[optB88-vdW//rev-vdW-DF2] CHCHCCHCHCHCCH* fragmentation step giving CHCCHCHCHCCH* + CH* on an Rh(100) slab (remark: not checked against measurements): ΔE of reaction with adsorbates at infinite separation = -0.45 eV
[r2SCAN] single interstitial Rh atom in a-Ge2As3Se5, mean over the most stable site of each cell (remark: not checked against measurements; a learned potential made the glass; the guest binds to a flaw of the glass in some cells): (+/-) thermodynamic transition level above the valence band edge = 0.65 eV
[a collision-limit estimate on ωB97M(2)//PBE0-D3(BJ)] the gas-phase reaction AlBr3(py) → AlBr3 + pyridine, py: pyridine (remark: not checked against measurements): upper-limit estimate of log10(k∞ / s⁻¹) at T = 200 °C = 0.1
[RPBE] Ti transport along the coincidence interface of Rh(111) with α-Al2O3(0001), Al-terminated, 3:1 supercell match, relative rotation 30°, with the strain (-2.2% and -2.2%) applied to Al2O3 (remark: the same calculation in r2SCAN missed its lab check; an idealized interface; the cell's two interfaces act on each other across the thin layer): relative energy of substitutional Ti, referenced to the most stable Ti state there = 0.00 eV
[PBEsol] amorphous InGaZnO4 surface model (OH coverage = 6.9 nm⁻²), band of the symmetric Si-Cl stretch of Cl bonded to Si (mixed with the skeletal bend at Si bonded to two Cl, O and Si; the 3rd highest in wavenumber of 3 such; one mode per cell) at the reacting site before the step O-H* + O-Si(SiCl3)Cl2* → (O)2Si(SiCl3)Cl* + HCl (earlier: Si2Cl6 binds at O-H and loses Cl as HCl; SiCl3 = trichlorosilyl), lateral cell size 1.2 nm² (remark: one small patch, and a learned potential made the glass): mean bond distance of the stretching bonds = 2.060 Å
[DD-r2SCAN] wurtzite gallium nitride (P63mc, no. 186), vacancy–Fe complex (V_{Ga}–Fe_{Ga}), μ_tot(q = -1) = 5 μB, μ_tot(q = -2) = 6 μB (remark: may be a broken-symmetry spin state; the spin is unsure; from an extrapolated curve; such barriers missed their lab check, and real ones can be far lower): height of the crossing point above the initial-state minimum in the configuration coordinate diagram, hole capture at q = -2 = 1.47 eV
[HSE06] a Ge vacancy near the interface of SiO2 on Si0.75Ge0.25(110) strained to Si, 8.7 Å into the Si0.75Ge0.25 from interface 1, at a site bonded to 2 Ge + 2 Si (remark: one site in one model; this method missed its lab check): ε(-1/-2) − E_VBM, a-SiO2 = 4.67 eV, separation between the amorphous SiO2 conduction-band edge and the -1/-2 trap level, EC − Et = 2.81 eV
[PBEsol ΔSCF on r2SCAN+rVV10 geometries] clean Co(0001), surface Co atom (bonded to 9 Co, and to Cl of the adsorbate; 0.1 Å above the adsorbate-free surface's top heavy atom; one of 8 alike) beside the adsorbed product of the step TaCl5 → TaCl4* + Cl*, adsorbed at an areal density of 1.19/nm² (remark: its lab check passed, but had no case like this; the product may have lower forms; about the mean of a spin-split line): EB(Co 2p3/2) − EB(substrate Co 2p3/2) = -0.22 eV
[r2SCAN+rVV10 on rescaled r2SCAN geometries] hexagonal tantalum disilicide (TaSi2) (P6222, no. 180), C bound to the Si vacancy (remark: not checked against measurements): log₁₀(N_vac/N_host) for a trapped C fraction of 0.5 at T = 100 °C = -30.8, log₁₀(N_vac/N_host) for a trapped C fraction of 0.5 at T = 400 °C = -17.8, log₁₀(N_vac/N_host) for a trapped C fraction of 0.5 at T = 800 °C = -11.8
[r2SCAN ΔSCF on r2SCAN+rVV10 geometries] clean In0.5Ga0.5As(110), Cl atom (bonded to As and In of the surface) of reacted ClF3 (split into Cl (on As and In), F (on Ga), F (on In) and F (on Ga and In)), adsorbed at an areal density of 0.69/nm² (remark: its lab check passed, but had no case like this; the alloy is an ordered stand-in; other products may be lower): BE(Cl 2p3/2) relative to E_vac of the surface prior to adsorption (single-line experimental calibration) = 203.77 eV
[r2SCAN-D4//ωB97X-D3(BJ)] reactant complex of the gas-phase abstraction Pt(CH3)2(cod) + NH2 → Pt(CH2)(CH3)(cod) + NH3, doublet; cod: 1,5-cyclooctadiene (remark: not checked against measurements): relative enthalpy ΔH at 298 K (isolated reactants taken as zero) = -43.8 kJ/mol
[r2SCAN+rVV10] otherwise clean Ge(001)-2×1 with one Ga atom as the first atom's dimer partner, reaction H* + H* → H2(g) (recombinative desorption) at neighbouring atoms of two dimers in one row (Ge-H and Ge-H), 2.56 nm² slab cell (remark: this method missed its lab check on barriers): activation energy Ea = 1.61 eV, reverse reaction barrier relative to the adsorbed product state = 0.28 eV
[rev-vdW-DF2//r2SCAN+rVV10] OH-terminated β-Ga2O3(010) with 5.8 terminal OH/nm² plus 5.8 bridging OH/nm², reaction O-H* + SnMe(NMe2)3 → O-SnMe(NMe2)2* + HNMe2 (first ligand exchange), 1.37 nm² slab cell (remark: r2SCAN+rVV10 missed its lab check on barriers; a barrierless path may exist; the path ends above the lowest product, and the step's own rise may be far lower): ΔE‡_overall, largest rise from any state to a subsequent one, desorption step included = 0.89 eV
[HSE06] interstitial H near the interface of Hf0.5Zr0.5O2/SiO2 on Si(001), 3.1 Å into the amorphous Hf0.5Zr0.5O2 from interface 2, the first interface of SiO2 with Hf0.5Zr0.5O2, bonded to 1 O at charge +1, bonded to 2 Hf + 1 Zr at charge -1 (remark: one site in one model; the H stays a proton, with its electrons on the stack's own atoms; this method missed its lab check): effective correlation energy U_eff at charge state 0 = -0.82 eV
[r2SCAN+rVV10] hydroxylated monoclinic HfO2(001) surface (7.6 bridging OH/nm²), surface Hf atom (bonded to 6 O, and to O of the adsorbate; 1.1 Å below the adsorbate-free surface's top heavy atom) beside intact adsorbed RuO4, adsorbed at an areal density of 0.95/nm²: shortest Hf–O bond length = 2.03 Å, longest Hf–O bond length = 2.22 Å, surface–adsorbate Hf–O bond length = 2.38 Å
[rev-vdW-DF2] substitutional W (for Al) at the Al3Sc(111)‖BLG coincidence interface, one solute in every 0.87 nm², 3:16 surface cells coincident, 30° twist, graphene lattice strained by 1.8% and 1.8% (remark: not checked against measurements; an idealized interface, with no sites tried inside the graphene): segregation energy at the most stable site, relative to a substitutional site in bulk Al3Sc (negative = favorable segregation) = 0.14 eV
[B3LYP-D4/C-PCM] silicon nitride cluster model Si(NHSiH3)2(NH2)-NHSiH3 at the first transition state of its NH3-facilitated Si–N hydrolysis in water, 3 further explicit waters, etchant at 1 mol/L, associative path; at this point: Si-O forms and H transfer: distance between the central Si and the leaving N = 1.754 Å, imag. freq. (abs. value) = 878 1/cm, Si···O distance for the bond being formed = 1.933 Å, angle between the incoming and leaving groups at the reaction center = 88 deg
[ωB97X-D3(BJ)] reaction BBr3(g) + Si2H6(g) → BBr2SiH3(g) + SiH3Br(g): 298 K reaction entropy at 1 bar = 19.0 J/(mol K)
[r2SCAN] an O vacancy near the interface of nitrided SiO2 on the polar faces of 4H-SiC, 0.6 Å into the amorphous SiO2 from interface 2, the C face, (000-1), of 4H-SiC against nitrided SiO2, total charge 0, reaction: Si-C + H2O → Si-OH + H-C (remark: one path at one site in one model; an end point may not be fully relaxed; may include a change elsewhere in the stack; not checked against measurements): ETS relative to neutral site + H2O(g) = 1.17 eV, final-state energy relative to the isolated neutral site and gas-phase H2O = -0.82 eV
[LAK on r2SCAN geometries] rutile GeO2 (P42/mnm) with Cl/(Cl+O) = 2.08% (1.5×10²¹ cm⁻³), neutral dopants in a periodic supercell, undoped r2SCAN lattice parameters, without SOC (remark: the same calculation in HSE06 missed its lab check): cc component of the optical mass tensor for undoped host bands rigidly filled to the same electron density = 0.429 mₑ, Drude effective mass transverse to the c axis of the dopant-free host with the same number of electrons in rigid bands = 0.527 mₑ
[PW6B95-D3(BJ)//ωB97X-D3(BJ)] gas-phase formation of Nb(HCOO)(CH3)3Cl and HCl from Nb(CH3)3Cl2 and HCOOH by protonolysis (remark: the same calculation in ωB97M-V missed its lab check on transition metals' reaction enthalpies): enthalpy of reaction at 298 K = 16.0 kJ/mol
[rev-vdW-DF2] parallel bilayer of CdI2-type ZnCl2 on GaS in AbbA BcA stacking, site letters run upward, cations lowercase and anions uppercase, layers constrained to equal in-plane lattice constants (remark: not checked against measurements): VBM energy with the top-side vacuum level set to zero = -6.367 eV, energy of the conduction band bottom with the top-side vacuum level set to zero = -3.893 eV
[harmonic transition-state theory on RPBE//rev-vdW-DF2] reaction Ru(chd)* → Ru(cyclo[CH2CHCHCHCHCH])* + H* on Ru(10-15) precovered with 13.3 O per nm², 1.35 nm² cell, chd: 1,3-cyclohexadiene (remark: the layer rearranges into a higher form than its reference, and a lower one may exist; the barrier may be too high, as the path starts above the reactants' lowest state; the search may have missed a lower arrangement of the layer; the barrier may be too low, as DFT didn't follow the whole path): log₁₀ of the forward rate constant kf (s⁻¹) at 200 °C = 3.8, log₁₀ of the forward rate constant kf (s⁻¹) at 300 °C = 5.5, log₁₀ of the forward rate constant kf (s⁻¹) at 400 °C = 6.6, log10 of the reverse reaction rate per site in s⁻¹ at unit coverages and 300 °C = 13.1
[rev-vdW-DF2] chd adsorbed on Mo(110) precovered with 10.7 CO per nm², 1.12 nm² cell, chd: 1,3-cyclohexadiene (remark: this method missed its lab check on clean surfaces; it binds differently on the clean surface): coverage-induced change in adsorption energy from the clean surface (positive if weaker) = 2.11 eV
[HSE06] regular Si-O bond near the SiO2/Si(001) interface, 0.7 Å into the amorphous SiO2 from interface 1, total charge 0, reaction: among the atoms of Si-O + HF, a step that breaks F-H and forms Si-F and O-H (remark: one path at one site in one model; the reactants have a lower arrangement; not checked against measurements): EIS relative to neutral site + HF(g) = 0.18 eV
[r2SCAN+rVV10//rev-vdW-DF2] reaction SiH3CH3* → CH3* + SiH3* on Ni/Si-terminated NiSi(111) precovered with 1.9 dmap per nm², 1.54 nm² cell, dmap: 1-dimethylamino-2-propoxide (remark: the same calculation in rev-vdW-DF2 missed its lab check on clean surfaces' barriers; the layer has a lower arrangement that the search missed; a lower path, on which other bonds change too, may exist): Ea of the reverse step, with the products adsorbed apart as the reference = 3.04 eV, ETS relative to the gas-phase reactant = 1.34 eV
[HSE06 on r2SCAN geometries] non-crystalline In-Ga oxide of metal composition In:Ga = 1:1, O atom (bonded to 2 In and 1 Ga; 3.61 Å from the defect) at interstitial H (charge +1; as a hydroxyl; nearest metals In at 2.5 Å, In at 2.6 Å, In at 2.7 Å, Ga at 2.8 Å and Ga at 2.8 Å) (remark: such values missed their lab check; a learned potential made the glass; includes a lasting rearrangement of the glass): ¹⁷O quadrupolar coupling constant C_Q = 5.79 MHz
[HSE06] Ti on Al's site near the interface of amorphous Al2O3 on amorphous InGa3Zn2O8, 0.0 Å into the amorphous InGa3Zn2O8 from interface 1, at a site bonded to 5 O (remark: one site in one model; this method missed its lab check): isotropic HFCC (47Ti) of the atom with the largest spin population, charge state 0 = 22.9 MHz
[r2SCAN] cubic tantalum (Ta) (Im-3m, no. 229), vacancy-assisted La migration, replacing tantalum, with a tantalum-site vacancy as its partner (remark: this method missed its lab check on differences between solutes): intrinsic diffusion activation energy (equilibrium vacancies) = 3.27 eV, diffusion activation energy at constant vacancy concentration = 0.10 eV
[RPBE on rescaled rev-vdW-DF2 geometries] Cl out-diffusion at the Cu(100) surface, θ = 1.7 Cl atoms nm⁻², segregation from the preferred site 2.15–4.3 Å deep to the preferred surface site (remark: not checked against measurements; metastable, as a structure with a displaced host atom lies over 1 eV lower; a lower route may have been missed; the saddle leads to a state with a displaced host atom): overall energy barrier without zero-point correction = 0.08 eV
[PBEsol] cubic platinum (Pt) (Fm-3m, no. 225), kink in the {100}-microfaceted close-packed step (A step) on the (111) surface, for the platinum atom having 7 neighbors in a 3.32 Å radius, on the unreconstructed high-index (9 7 13) face with one kink every 6.9 Å and 9.3 Å wide terraces: displacement Δz from the ideal bulk site along the outward normal of the vicinal surface = -0.19 Å, mean bond-length relaxation (d − d_bulk)/d_bulk = -2.6 %, centre of the occupied d band (εd − EF) = -2.64 eV
[PBE0-D3(BJ)//ωB97X-D3(BJ)] gas-phase DEA channel Mn(SiH3)(CO)5 + e⁻ → Mn(SiH3)(CO)4⁻ + CO (remark: not checked against measurements): thermodynamic threshold (T = 0 K) = -0.68 eV